Simulation summary

With ωB97M-V//ωB97X-D3(BJ), we obtain for the gas-phase ligand exchange ZrF4 + TiCl4 → ZrClF3 + TiCl3F (remark: not checked against measurements) a reaction enthalpy ΔH_r (298 K) of -3.6 kJ/mol, a ΔG_rxn (100 °C, 1 bar) of -12.5 kJ/mol, a ΔG_rxn (200 °C, 1 bar) of -14.9 kJ/mol, a ΔG_rxn (300 °C, 1 bar) of -17.3 kJ/mol and a ΔG_rxn (400 °C, 1 bar) of -19.7 kJ/mol.
Calculations on the metathesis reaction BHCl2 + AlH3 → BH2Cl + AlH2Cl in the gas phase with r2SCAN-D4//ωB97X-D3(BJ) (remark: not checked against measurements) yield a reaction enthalpy ΔH_r (298 K) of -72.9 kJ/mol.
With CCSD(T)//ωB97X-D3(BJ), we obtain for the gas-phase ligand exchange Al(CH3CH(CH3)O)(CH3)2 + SiCl(CH3)3 → Al(CH3CH(CH3)O)(CH3)Cl + Si(CH3)4 (remark: not checked against measurements) a reaction enthalpy ΔH_r (298 K) of -55.9 kJ/mol.
With ωB97M-V//ωB97X-D3(BJ), we obtain for Ti(N(CH3)2)4(g) + HI(g) → Ti(N(CH3)2)3I(g) + HN(CH3)2(g) (remark: this method missed its lab check on transition metals' reaction enthalpies) a reaction enthalpy ΔH_r (298 K) of -101.8 kJ/mol, a ΔG_rxn (100 °C, 1 bar) of -107.4 kJ/mol, a ΔG_rxn (200 °C, 1 bar) of -109.4 kJ/mol, a ΔG_rxn (300 °C, 1 bar) of -111.3 kJ/mol and a ΔG_rxn (400 °C, 1 bar) of -113.1 kJ/mol.
Calculations on the gas-phase abstraction Ru(MeCp)2 + H → Ru(cyclo[C(CH2)CHCHCHCH])(MeCp) + H2 with r2SCAN-D4//ωB97X-D3(BJ) (remark: the same calculation in ωB97M-V missed its lab check on transition metals' reaction enthalpies) yield a reaction enthalpy ΔH_r (298 K) of -64.2 kJ/mol.
Calculations on the gas-phase reaction MoH2Cp2 + SiH(OSiH3)3 → MoH(Si(OSiH3)3)Cp2 + H2 (second reactant: a molecular model of a hydride; surface modeled: silica) with ωB97M-V//ωB97X-D3(BJ) (remark: not checked against measurements) yield a reaction enthalpy ΔH_r (298 K) of -52.4 kJ/mol, a ΔG_rxn (100 °C, 1 bar) of -23.9 kJ/mol, a ΔG_rxn (200 °C, 1 bar) of -16.9 kJ/mol, a ΔG_rxn (300 °C, 1 bar) of -10.3 kJ/mol and a ΔG_rxn (400 °C, 1 bar) of -3.9 kJ/mol.
With PBE0-D3(BJ)//ωB97X-D3(BJ), we obtain for the gas-phase oxidative addition Rh(hfac)(CO)2 + HCl → RhH(hfac)Cl(CO)2 (hfac: hexafluoroacetylacetonate) (remark: the same calculation in ωB97M-V missed its lab check on transition metals' reaction enthalpies) a reaction enthalpy ΔH_r (298 K) of 25.0 kJ/mol.
Calculations on the homogeneous gas reaction HfI4 + GeH3 → HfI3 + GeH3I (abstraction route) with ωB97M-V//ωB97X-D3(BJ) (remark: this method missed its lab check on transition metals' reaction enthalpies; strong spin-orbit coupling is left out) yield a reaction enthalpy ΔH_r (298 K) of 61.1 kJ/mol, a ΔG_rxn (100 °C, 1 bar) of 51.9 kJ/mol, a ΔG_rxn (200 °C, 1 bar) of 48.8 kJ/mol, a ΔG_rxn (300 °C, 1 bar) of 45.6 kJ/mol and a ΔG_rxn (400 °C, 1 bar) of 42.4 kJ/mol.
With PW6B95-D3(BJ)//ωB97X-D3(BJ), we obtain for the gas-phase ligand exchange Ti(CH3)2Cl2 + Al(CH3)3 → Ti(CH3)3Cl + Al(CH3)2Cl (remark: not checked against measurements) a reaction enthalpy ΔH_r (298 K) of 20.6 kJ/mol.
With PBE0-D3(BJ)//ωB97X-D3(BJ), we obtain for the gas-phase protolysis W((CH3)3CN)2(N(CH3)2)2 + N2H4 → W((CH3)3CN)2(N(CH3)2)(NH2NH) + HN(CH3)2 (remark: the same calculation in ωB97M-V missed its lab check on transition metals' reaction enthalpies) a reaction enthalpy ΔH_r (298 K) of 3.5 kJ/mol.
Calculations on the gas-phase ligand exchange AlH(CH3)2 + GeH4 → AlH2(CH3) + GeH3CH3 with PW6B95-D3(BJ)//ωB97X-D3(BJ) (remark: not checked against measurements) yield a reaction enthalpy ΔH_r (298 K) of 17.2 kJ/mol.